DFT results

Compound & Symmetry & Case & Functional & Remark & Result \\
\hline
LuPb & I41/amd & cell parameters taken from UPb & r2SCAN meta-GGA & - & density of states within about 0.2 eV of the Fermi energy 0.336 states/eV per atom; ⟨vF⟩ 5.556 10⁵ m/s \\
TiAu2Zn & P4/mmm & - & r2SCAN meta-GGA & - & theoretical density 12.92 g/cm³; average distance from each atom to its closest neighbor 2.758 Å; cell parameter a 3.038 Å; c-axis lattice parameter 7.065 Å; mean distance between the zinc site and the 12 closest atoms 2.835 Å \\
chromium(III) oxychloride & - & nanosheet, uniaxial ΔL/L0 = +1% along the in-plane direction orthogonal to a shortest lattice vector & r2SCAN meta-GGA & - & magnetic moment per atom 1.00 μB/atom \\
Sr3CaO4 & Pm-3m & - & HSE03 & - & calculated minimum direct band gap 4.567 eV \\
CsRbBa2P2 & P-4m2 & - & DFT (PBEsol) & - & hole effective mass mh* harmonically averaged over directions 0.930 m_e; Hill-averaged shear modulus GH 7.48 GPa; Young's modulus (Voigt–Reuss–Hill average) 20.28 GPa; elastic stiffness c11 33.50 GPa; elastic stiffness c12 23.50 GPa \\
Mo3Pt2Cu3 & R32 & - & r2SCAN meta-GGA & - & E_form 0.11 eV atom⁻¹ \\
YGaCl6 & R-3 & cell parameters taken from BiGaCl6 & optB88-vdW & - & hole effective mass mh* harmonically averaged over directions 2.544 m_e \\
VMnCoNi & Pmmm & - & DFT-LDA & - & calculated band gap 0.00 eV \\
C12H12N2Se2 & P-1 & at 3 GPa & rVV10 & - & effective mass of electrons 1.51 m_e \\
PdAu2F5 & C2/m & +1% [100] uniaxial strain & DFT-LDA & doubtful & density of states within about 0.2 eV of the Fermi energy 0.341 states/eV per atom \\
HfPd & P4/nmm & - & DFT (PBEsol) & - & K0 148 GPa \\
LiAgAl2Sn2Se8 & Imm2 & +0.5% [001] uniaxial strain & PBEsol+D3(BJ) & - & calculated band gap 0.16 eV \\
Sr2LaTaO6 & C2/m & biaxial ε∥ = -2%, (001) plane & MACE-MPA-0 (machine-learned potential) & - & strain-induced change in total energy 6.512 meV/atom; average of the two in-plane principal stresses (tension taken as positive) -3.372 GPa \\
Mg3YLu2Co2Au & Amm2 & - & TM & - & calculated band gap 0.00 eV \\
C8H18As2O4 & C2/m & external pressure of 4 GPa & HSE06+BSE & - & electron–hole binding energy of the lowest direct excitonic state 2.837 eV; lowest optically allowed excitonic transition energy 4.297 eV \\
NbSi5CGe5 & P3m1 & - & rev-vdW-DF2 & - & density of states within about 0.4 eV of the Fermi energy 0.397 states/eV per atom \\